Simulation summary

Task: estimate the DFT-r2SCAN result for monoclinic In2Cu5Ir5 in P2/m, #10 (1 + 1 superlattice).
Answer: average DOS within approximately ±0.4 eV of the Fermi level 1.050 states/eV per atom

Q: What does SCAN give for trigonal Cs2MoI6 in P-3m1, #164?
A: The average DOS within approximately ±0.4 eV of the Fermi level is 0.578 states/eV per atom, the electron spin polarization in an energy window around EF is 65.03 % and the maximum local spin moment is 1.990 μB.

Task: estimate the DFT (LDA) result for tetragonal Sr2AlInBi4 in P4/mmm, #123 (1 + 1 superlattice) (remark: doubtful: the k-mesh, or the interpolation on it, may be too coarse).
Answer: average DOS within approximately ±0.4 eV of the Fermi level 0.508 states/eV per atom

Task: estimate the v2-sregTM result for Co6Al5Ge in Cmmm.
Answer: average DOS within approximately ±0.4 eV of the Fermi level 0.422 states/eV per atom, electron spin polarization in an energy window around EF 52.65 % and maximum local spin moment 0.418 μB

Q: What does WC give for L12 NbCo3 in Pm-3m?
A: The average DOS within approximately ±0.4 eV of the Fermi level is 1.072 states/eV per atom.

Task: estimate the r²SCAN+rVV10 result for cubic Pd3Al in Pm-3m, #221.
Answer: average DOS within approximately ±0.4 eV of the Fermi level 0.692 states/eV per atom

Q: What does DFT-PBEsol give for orthorhombic TiAu5 in Cmmm, #65?
A: The average DOS within approximately ±0.4 eV of the Fermi level is 0.756 states/eV per atom, the electron spin polarization in an energy window around EF is 17.64 % and the maximum local spin moment is 0.419 μB.

Task: estimate the DFT (LDA) result for tetragonal Zr2Ta2FeCo in P422, #89 (2 + 2 superlattice).
Answer: average DOS within approximately ±0.4 eV of the Fermi level 1.177 states/eV per atom

Task: estimate the SCAN result for tetragonal V2CrAl in P4_2/mmc, #131.
Answer: average DOS within approximately ±0.4 eV of the Fermi level 1.162 states/eV per atom

Q: What does WC give for tetragonal Co2Cu in I4/mmm, #139?
A: The average DOS within approximately ±0.4 eV of the Fermi level is 1.017 states/eV per atom, the electron spin polarization in an energy window around EF is -55.60 %, the maximum local spin moment is 1.542 μB, the MAE (positive for easy axis) is -0.052 meV/atom, the Ku is -0.763 MJ/m³ and the atomic orbital magnetic moment (most magnetic element) is 0.074 μB.

Task: estimate the DFT-HSE06 result for orthorhombic Sr2FeCuO4 in Amm2, #38 (1 + 1 superlattice).
Answer: average DOS within approximately ±0.4 eV of the Fermi level 0.098 states/eV per atom, electron spin polarization in an energy window around EF 10.78 % and maximum local spin moment 3.425 μB

Task: estimate the DFT-r2SCAN result for tetragonal Al6BiSbTe4 in P4/mmm, #123 (1 + 1 superlattice).
Answer: average DOS within approximately ±0.4 eV of the Fermi level 0.324 states/eV per atom

Q: What does DFT-r2SCAN give for tetragonal Pd2AlCu in P4/mmm, #123 (1 + 1 superlattice)?
A: The average DOS within approximately ±0.4 eV of the Fermi level is 0.208 states/eV per atom.

Q: What does DFT-HSE06 give for tetragonal YPdAsP in P4/nmm, #129?
A: The average DOS within approximately ±0.4 eV of the Fermi level is 0.544 states/eV per atom.

Q: What does r²SCAN+rVV10 give for orthorhombic BaSrNi2Zn2Ge4 in C222, #21?
A: The average DOS within approximately ±0.4 eV of the Fermi level is 0.472 states/eV per atom.

Q: What does WC give for Mo2FeCoIr4 in Pmmm (2 + 2 superlattice)?
A: The average DOS within approximately ±0.4 eV of the Fermi level is 0.886 states/eV per atom.